Formula; Case; Method; Remark; Result
a-InGaZnO4 cooled at a rate of 3 × 10¹² K/s; O atom (bonded to 3 In and 1 Zn at 1.91 to 2.23 Å), quenched sample no. 8, free of defects; HSE06 on r²SCAN geometries; "such values missed their lab check; a learned potential made the glass"; quadrupole coupling C_Q of ¹⁷O 1.27 MHz
a-InGaZnO (In:Ga:Zn = 1:1:2); "O atom (bonded to 3 In and 1 Zn; 2.79 Å from the defect) at an O vacancy holding two H (charge +2; as one H on metal and a hydroxyl; the missing O was bonded to 3 In and 1 Zn; nearest metals Zn at 1.9 Å, In at 2.0 Å, In at 2.3 Å, In at 2.9 Å and Zn at 3.7 Å)"; r²SCAN; "such values missed their lab check; a learned potential made the glass"; "quadrupole coupling C_Q of ¹⁷O 3.13 MHz; field-gradient asymmetry η 0.42"
a-InGaZnO (In:Ga:Zn = 1:3:6); O atom (bonded to 1 In and 2 Ga at 1.88 to 2.13 Å), quenched sample no. 1, free of defects; r²SCAN with semicore states; "such values missed their lab check; a learned potential made the glass"; quadrupole coupling C_Q of ¹⁷O 5.37 MHz
amorphous In-Ga-Zn oxide (In:Ga:Zn = 2:1:2); "O atom (bonded to 3 In and 1 Zn; 2.94 Å from the defect) at interstitial H (charge -1; as a hydroxyl; nearest metals In at 2.6 Å, Zn at 2.7 Å, In at 2.7 Å, In at 2.7 Å and In at 2.8 Å)"; HSE06 on r²SCAN geometries; "such values missed their lab check; a learned potential made the glass; it may ionize in a larger cell; metals trap two of the electrons, and in HSE06 such forms are almost never as stable as charge +1; includes a lasting rearrangement of the glass"; quadrupole coupling C_Q of ¹⁷O 2.24 MHz
am-Ga2O3; "O atom (bonded to 3 Ga; 3.63 Å from the defect) at an O vacancy (charge 0; the missing O was bonded to 3 Ga; nearest metals Ga at 1.7 Å, Ga at 1.9 Å, Ga at 3.1 Å, Ga at 3.2 Å and Ga at 3.7 Å)"; LAK on r²SCAN geometries; "such values missed their lab check; a learned potential made the glass; includes a lasting rearrangement of the glass"; quadrupole coupling C_Q of ¹⁷O 5.51 MHz
gallium zinc oxide (amorphous, 1 Ga per 1 Zn); "O atom (bonded to 1 Ga and 3 Zn; to 1 Ga and 2 Zn without the defect; 2.30 Å from the defect) at an O vacancy (charge +2; the missing O was bonded to 1 Ga and 3 Zn; nearest metals Ga at 2.1 Å, Zn at 2.2 Å, Zn at 2.2 Å, Zn at 2.2 Å and Ga at 3.0 Å)"; HSE06 on r²SCAN geometries; "such values missed their lab check; a learned potential made the glass; includes a lasting rearrangement of the glass"; quadrupole coupling C_Q of ¹⁷O -2.59 MHz
a-InGaZnO (In:Ga:Zn = 2:2:1); "O atom (bonded to 2 In, 1 Ga and 1 Zn; 3.64 Å from the defect) at interstitial H (charge +1; as a hydroxyl; nearest metals In at 2.5 Å, In at 2.7 Å, In at 2.7 Å, In at 2.7 Å and Zn at 2.7 Å)"; r²SCAN; "such values missed their lab check; a learned potential made the glass; includes a lasting rearrangement of the glass"; "quadrupole coupling C_Q of ¹⁷O -1.53 MHz; field-gradient asymmetry η 0.68"
a-InGaZnO (In:Ga:Zn = 2:1:1); "O atom (bonded to 1 Ga and 2 Zn; 3.28 Å from the defect) at interstitial H (charge -1; as a hydroxyl; nearest metals In at 2.4 Å, In at 2.6 Å, Zn at 2.6 Å, In at 2.6 Å and In at 3.3 Å)"; r²SCAN; "such values missed their lab check; a learned potential made the glass; it may ionize in a larger cell; metals trap two of the electrons, and in HSE06 such forms are almost never as stable as charge +1"; "quadrupole coupling C_Q of ¹⁷O 5.32 MHz; field-gradient asymmetry η 0.42"
indium gallium oxide (amorphous, 1 In per 2 Ga); "O atom (bonded to 2 In and 2 Ga; 3.72 Å from the defect) at interstitial H (charge -1; as H on metal; nearest metals In at 1.9 Å, In at 1.9 Å, Ga at 2.7 Å, Ga at 2.8 Å and Ga at 3.3 Å)"; HSE06 on r²SCAN geometries; "such values missed their lab check; a learned potential made the glass; usually not the lowest form at this charge; the sign means little, as η is near 1"; quadrupole coupling C_Q of ¹⁷O -3.15 MHz
amorphous In-Ga-Zn oxide (In:Ga:Zn = 5:1:3); "O atom (bonded to 3 In and 1 Zn; 2.71 Å from the defect) at interstitial H (charge -1; as H on metal; nearest metals Zn at 1.6 Å, Zn at 1.7 Å, Zn at 2.9 Å, In at 2.9 Å and Ga at 3.0 Å)"; r²SCAN; "such values missed their lab check; a learned potential made the glass; usually not the lowest form at this charge"; "quadrupole coupling C_Q of ¹⁷O -1.33 MHz; field-gradient asymmetry η 0.86"
indium gallium oxide (amorphous, 2 In per 1 Ga); "O atom (bonded to 2 In and 2 Ga; 2.65 Å from the defect) at an O vacancy (charge +2; the missing O was bonded to 2 In and 1 Ga; nearest metals Ga at 1.8 Å, In at 2.5 Å, In at 2.6 Å, In at 2.9 Å and In at 3.4 Å)"; HSE06 on r²SCAN geometries; "such values missed their lab check; a learned potential made the glass; includes a lasting rearrangement of the glass"; quadrupole coupling C_Q of ¹⁷O 4.09 MHz
amorphous In-Ga oxide (In:Ga = 1:1); "O atom (bonded to 2 In and 1 Ga; 3.98 Å from the defect) at interstitial H (charge -1; as H on metal; nearest metals Ga at 1.6 Å, Ga at 2.5 Å, Ga at 2.5 Å, In at 2.9 Å and Ga at 3.2 Å)"; r²SCAN; "such values missed their lab check; a learned potential made the glass; usually not the lowest form at this charge"; "quadrupole coupling C_Q of ¹⁷O 5.94 MHz; field-gradient asymmetry η 0.32"
indium zinc oxide (amorphous, 1 In per 2 Zn); "O atom (bonded to 1 In and 2 Zn; 1.64 Å from the defect) at an O vacancy holding two H (charge +2; as one H on metal and a hydroxyl; the missing O was bonded to 2 In and 2 Zn; nearest metals Zn at 2.0 Å, In at 2.1 Å, In at 2.6 Å, Zn at 3.0 Å and Zn at 3.0 Å)"; HSE06 on r²SCAN geometries; "such values missed their lab check; a learned potential made the glass; the sign means little, as η is near 1"; quadrupole coupling C_Q of ¹⁷O 2.91 MHz
gallium zinc oxide (amorphous, 5 Ga per 1 Zn); O atom (bonded to 2 Ga and 1 Zn at 1.84 to 1.94 Å), quenched sample no. 2, free of defects; LAK on r²SCAN geometries; "such values missed their lab check; a learned potential made the glass"; quadrupole coupling C_Q of ¹⁷O 3.77 MHz
a-InGaZnO (In:Ga:Zn = 2:1:3); "O atom (bonded to 3 In and 1 Zn; to 4 In without the defect; 3.65 Å from the defect) at interstitial H (charge -1; as a hydroxyl; nearest metals In at 2.5 Å, Zn at 2.7 Å, In at 2.8 Å, In at 2.8 Å and In at 3.1 Å)"; HSE06 on r²SCAN geometries; "such values missed their lab check; a learned potential made the glass; it may ionize in a larger cell; metals trap two of the electrons, and in HSE06 such forms are almost never as stable as charge +1; includes a lasting rearrangement of the glass"; quadrupole coupling C_Q of ¹⁷O 1.72 MHz
amorphous In-Ga-Zn oxide (In:Ga:Zn = 1:2:1); "O atom (bonded to 2 In and 1 Ga; 3.70 Å from the defect) at an O vacancy holding two H (charge 0; as two H on metals; the missing O was bonded to 1 Ga and 3 Zn; nearest metals Zn at 1.7 Å, Zn at 1.9 Å, Zn at 1.9 Å, Ga at 2.4 Å and In at 3.5 Å)"; r²SCAN; "such values missed their lab check; a learned potential made the glass; includes a lasting rearrangement of the glass"; "quadrupole coupling C_Q of ¹⁷O 5.56 MHz; field-gradient asymmetry η 0.69"
a-InGaZnO (In:Ga:Zn = 5:1:6); "O atom (bonded to 3 In and 1 Zn; 3.63 Å from the defect) at interstitial H (charge +1; as a hydroxyl; nearest metals Zn at 2.5 Å, In at 2.5 Å, Ga at 2.6 Å, Zn at 2.7 Å and Zn at 3.0 Å)"; r²SCAN; "such values missed their lab check; a learned potential made the glass; includes a lasting rearrangement of the glass"; "quadrupole coupling C_Q of ¹⁷O -0.80 MHz; field-gradient asymmetry η 0.75"
amorphous Ga-Zn oxide (Ga:Zn = 1:2); "O atom (bonded to 2 Ga and 2 Zn; 3.16 Å from the defect) at an O vacancy holding one H (charge +1; as H on metal; the missing O was bonded to 1 Ga and 3 Zn; nearest metals Ga at 1.8 Å, Zn at 1.9 Å, Zn at 2.4 Å, Zn at 3.0 Å and Zn at 3.2 Å)"; r²SCAN; "such values missed their lab check; a learned potential made the glass"; "quadrupole coupling C_Q of ¹⁷O -1.91 MHz; field-gradient asymmetry η 0.53"